Computed values

Formula, Symmetry, Case, Theory, Remark, Mean electron mass [electron masses]
CdLi₂SiTe₂Se₂, No. 5, -, DFT-LDA, -, 0.16
Sr5N2S2, C2/m, -, TASK, -, 0.43
AgCuCa₂Te₂F₂, No. 115, -, r²SCAN, -, 0.26
Al₂SiO₅, No. 63, -, rev-vdW-DF2, -, 0.41
BaAgBiTe3, P21/m, -, r2SCAN+rVV10, -, 0.24
Al₂GaPSb₂, No. 8, -, r2SCAN+D3(BJ)-ATM, -, 0.25
Hf4Pt2NiPdGe4, Cm, -, r²SCAN, doubtful, 1.06
MgCaP₂Se₆, No. 146, -, r2SCAN+D3(BJ), -, 0.68
Al2S2Se, I41md, -, DFT-LDA, -, 0.33
Cd₂PbSeTe₂, No. 8, -, GGA-PBEsol, -, 0.32
HfK₂H₄F₂, No. 38, -, rSCAN, -, 1.76
bulk Janus 2H-MoSSe, -, "isolated sheet, 3L", rev-vdW-DF2, doubtful: the gap is so narrow that the bands may be inverted, 0.54
ZrNa₂Cl₆, No. 148, "isolated sheet, 3L", HSE06+D3(BJ), doubtful, 2.44
Bi5SbTe2S7, Cm, -, rev-vdW-DF2, -, 0.14
Ir₂Na₂Rb₃KBr₁₂, No. 8, -, GGA-PBEsol, doubtful, 0.92
ScCaRaSbO₆, No. 216, -, revTPSS, -, 0.37
CrSeI, No. 11, "isolated sheet, 1-layer slab", r2SCAN+rVV10, -, 0.56
AlInS₃, No. 12, -, rVV10, -, 0.22
FeC₆Sn₂N₆, No. 147, "isolated sheet, 2L", HSE12s+SOC, -, 2.02
CoI₃, No. 148, -, r²SCAN, -, 2.11
AgInHfS3, Cmcm, -, rMS-RPBEl, -, 0.36
Sc₄N₂O₃, No. 12, -, r²SCAN, -, 1.19
Pt₃HfS₈, No. 12, "isolated sheet, 1-layer slab", r2SCAN+D3(BJ), -, 0.33
ZnLi₂SiS₂Te₂, No. 5, -, r²SCAN, doubtful, 0.33
In₂K₂AsP, No. 2, -, GGA-PBEsol, doubtful: it relaxed to a cell whose proportions differ from the given one's by over 8%, 0.19
Al₅Ga₂N₇, No. 12, -, GGA-PBEsol, -, 0.40
Na₂RbCsSeS, No. 44, -, r²SCAN, -, 0.28
Zn3AsPO8, P1, -, r2SCAN+D3(BJ), -, 0.39
AuAgCl₄, No. 15, "isolated sheet, 1-layer slab", rVV10, -, 2.45
Ag₂CaGeS₄, No. 23, -, HSE12s, -, 0.26
HgPo, No. 152, -, TASK, -, 0.95
Cu₂SrBa₃As₂O₂, No. 6, -, GGA-PBEsol, doubtful, 0.89